First-principles data

Q: What does r2SCAN-D4//ωB97X-D3(BJ) give for the gas-phase dissociative ionization e⁻ + NsBu2 → CH3CH2CHNCH(CH3)CH2CH3 + CH3⁺ + 2 e⁻ (parent molecule: di-sec-butylaminyl radical) (remark: not checked against measurements)?
A: The thermochemical threshold energy at 0 K is 10.97 eV.

Task: estimate the CCSD(T)//ωB97X-D3(BJ) result for the gas-phase dissociative electron attachment e⁻ + GaH2Et → GaHEt + H⁻ (remark: not checked against measurements).
Answer: thermochemical threshold energy at 0 K 2.71 eV

Task: estimate the B2GP-PLYP-D3(BJ)//ωB97X-D3(BJ) result for the gas-phase ion-pair formation e⁻ + SnCp(OH) → SnCp⁺ + OH⁻ + e⁻ (remark: not checked against measurements).
Answer: thermochemical threshold energy at 0 K 7.37 eV

Task: estimate the ωB97M-V//ωB97X-D3(BJ) result for the gas-phase dissociative ionization e⁻ + EtCHO → CH3CHCHO⁺ + H + 2 e⁻ (parent molecule: propanal).
Answer: thermochemical threshold energy at 0 K 12.45 eV

Q: What does PBE0-D3(BJ)//ωB97X-D3(BJ) give for dissociative electron ionisation of an isolated CrOF4 molecule giving neutral CrOF3, F⁺ and 2 outgoing electrons (remark: not checked against measurements; the double hybrid and the other functionals disagree)?
A: The thermochemical threshold energy at 0 K is 18.93 eV.

Q: What does B2GP-PLYP-D3(BJ)//ωB97X-D3(BJ) give for the gas-phase dissociative ionization e⁻ + SnCl2(thf) → SnCl2 + THF⁺ + 2 e⁻ (thf: tetrahydrofuran) (remark: not checked against measurements)?
A: The thermochemical threshold energy at 0 K is 10.25 eV.

Task: estimate the ωB97M-V//ωB97X-D3(BJ) result for the gas-phase ion-pair formation e⁻ + MnMe(CO)3 → Mn(CO)3⁺ + CH3⁻ + e⁻ (remark: not checked against measurements; a ground state's spin is unsure).
Answer: thermochemical threshold energy at 0 K 8.31 eV

Task: estimate the B2GP-PLYP-D3(BJ)//ωB97X-D3(BJ) result for the gas-phase dissociative electron attachment e⁻ + GeMeI → GeI⁻ + CH3 (remark: not checked against measurements).
Answer: thermochemical threshold energy at 0 K 1.14 eV

Q: What does CCSD(T)//ωB97X-D3(BJ) give for the gas-phase EI fragmentation SnFCl3 + e⁻ → [SnCl3]⁺ + F + 2e⁻ (remark: not checked against measurements)?
A: The thermochemical threshold energy at 0 K is 13.35 eV.

Q: What does CCSD(T)//ωB97X-D3(BJ) give for the gas-phase dissociative electron attachment e⁻ + PH2(NEtMe) → PH2 + NEtMe⁻ (remark: not checked against measurements)?
A: The thermochemical threshold energy at 0 K is 2.15 eV.

Task: estimate the r2SCAN-D4//ωB97X-D3(BJ) result for the gas-phase dissociative electron attachment e⁻ + ZrF4(SMe2) → ZrF3(SMe2)⁻ + F (remark: not checked against measurements; a ground state's spin is unsure).
Answer: thermochemical threshold energy at 0 K 6.38 eV

Q: What does ωB97M-V//ωB97X-D3(BJ) give for the gas-phase dissociative electron attachment e⁻ + OEt → C2H5⁻ + O (parent molecule: ethoxyl radical) (remark: not checked against measurements; a structure keeps a stray imaginary mode)?
A: The thermochemical threshold energy at 0 K is 4.27 eV.

Task: estimate the B2GP-PLYP-D3(BJ)//ωB97X-D3(BJ) result for the gas-phase dissociative ionization e⁻ + AlMe(nBu) → AlMe + nBu⁺ (rearranged) + 2 e⁻ (remark: not checked against measurements).
Answer: thermochemical threshold energy at 0 K 8.71 eV

Q: What does ωB97M-V//ωB97X-D3(BJ) give for the gas-phase dissociative ionization e⁻ + SiH3(iBu) → SiH3 + iBu⁺ (rearranged) + 2 e⁻ (remark: not checked against measurements)?
A: The thermochemical threshold energy at 0 K is 10.01 eV.

Q: What does PBE0-D3(BJ)//ωB97X-D3(BJ) give for the gas-phase ion-pair formation e⁻ + Zr(NMe2)(OH)3 → Zr(OH)3⁺ + NMe2⁻ + e⁻ (remark: not checked against measurements)?
A: The thermochemical threshold energy at 0 K is 9.48 eV.

Task: estimate the PBE0-D3(BJ)//ωB97X-D3(BJ) result for the gas-phase dissociative ionization e⁻ + GaH(NMe2) → Ga(NMe2) + H⁺ + 2 e⁻ (remark: not checked against measurements).
Answer: thermochemical threshold energy at 0 K 14.94 eV

Q: What does PBE0-D3(BJ)//ωB97X-D3(BJ) give for the gas-phase dissociative ionization e⁻ + AlH3(NMe3) → AlH2(NMe3) + H⁺ + 2 e⁻ (remark: not checked against measurements)?
A: The thermochemical threshold energy at 0 K is 17.18 eV.

Task: estimate the CCSD(T)//ωB97X-D3(BJ) result for the gas-phase ion-pair formation e⁻ + RhClBr2 → RhClBr⁺ + Br⁻ + e⁻ (remark: not checked against measurements; a ground state's spin is unsure).
Answer: thermochemical threshold energy at 0 K 8.29 eV

Task: estimate the CCSD(T)//ωB97X-D3(BJ) result for C⁻ production from gas-phase CO by electron attachment with O atom loss (remark: not checked against measurements).
Answer: thermochemical threshold energy at 0 K 9.76 eV

Q: What does ωB97M-V//ωB97X-D3(BJ) give for the gas-phase dissociative ionization e⁻ + MgCl(OtBu) → Mg(OtBu)⁺ (rearranged) + Cl + 2 e⁻ (remark: not checked against measurements)?
A: The thermochemical threshold energy at 0 K is 11.86 eV.

Task: estimate the CCSD(T)//ωB97X-D3(BJ) result for the gas-phase ion-pair formation e⁻ + MgCpH → MgCp⁺ + H⁻ + e⁻ (remark: not checked against measurements).
Answer: thermochemical threshold energy at 0 K 8.87 eV

Task: estimate the ωB97M-V//ωB97X-D3(BJ) result for the gas-phase dissociative electron attachment e⁻ + SnMe3(CH2SiMe3) → SnMe2(CH2SiMe3)⁻ + CH3 (remark: not checked against measurements).
Answer: thermochemical threshold energy at 0 K 1.23 eV

Q: What does CCSD(T)//ωB97X-D3(BJ) give for the reaction W(NH3)(g) + e⁻ → W⁺(g) + NH3(g) + 2e⁻ (remark: not checked against measurements)?
A: The thermochemical threshold energy at 0 K is 8.69 eV.

Q: What does r2SCAN-D4//ωB97X-D3(BJ) give for the loss of Cl⁻ from ZnCl2(NH3) on gas-phase electron attachment to leave neutral ZnCl(NH3) (remark: not checked against measurements)?
A: The thermochemical threshold energy at 0 K is 1.04 eV.

Q: What does B2GP-PLYP-D3(BJ)//ωB97X-D3(BJ) give for the gas-phase ion-pair formation e⁻ + Ir(hfac)(CO) → Ir(CO)⁺ + hfac⁻ + e⁻ (hfac: hexafluoroacetylacetonato) (remark: not checked against measurements)?
A: The thermochemical threshold energy at 0 K is 8.49 eV.

Task: estimate the ωB97M-V//ωB97X-D3(BJ) result for the gas-phase dissociative ionization e⁻ + HfCpF3 → HfCpF2 + F⁺ + 2 e⁻ (remark: not checked against measurements).
Answer: thermochemical threshold energy at 0 K 24.19 eV

Q: What does B2GP-PLYP-D3(BJ)//ωB97X-D3(BJ) give for the gas-phase dissociative ionization e⁻ + SiMe3(NEtMe) → SiMe3⁺ + NEtMe + 2 e⁻ (remark: not checked against measurements)?
A: The thermochemical threshold energy at 0 K is 10.18 eV.

Q: What does B2GP-PLYP-D3(BJ)//ωB97X-D3(BJ) give for the gas-phase dissociative electron attachment e⁻ + InMeBr → InMe + Br⁻ (remark: not checked against measurements)?
A: The thermochemical threshold energy at 0 K is -0.99 eV.

Task: estimate the CCSD(T)//ωB97X-D3(BJ) result for the gas-phase dissociative ionization e⁻ + NEtMe2 → NEtMe + CH3⁺ + 2 e⁻ (parent molecule: ethyldimethylamine).
Answer: thermochemical threshold energy at 0 K 13.07 eV

Q: What does ωB97M-V//ωB97X-D3(BJ) give for the gas-phase dissociative electron attachment e⁻ + ZnMe(SH) → ZnMe⁻ + SH (remark: not checked against measurements)?
A: The thermochemical threshold energy at 0 K is 2.91 eV.

Q: What does r2SCAN-D4//ωB97X-D3(BJ) give for the gas-phase dissociative ionization e⁻ + Ga(iPr) → Ga + iPr⁺ + 2 e⁻ (remark: not checked against measurements)?
A: The thermochemical threshold energy at 0 K is 9.44 eV.

Task: estimate the CCSD(T)//ωB97X-D3(BJ) result for the gas-phase dissociative ionization e⁻ + Si(CF3)F2 → SiF2⁺ + CF3 + 2 e⁻ (remark: not checked against measurements).
Answer: thermochemical threshold energy at 0 K 12.16 eV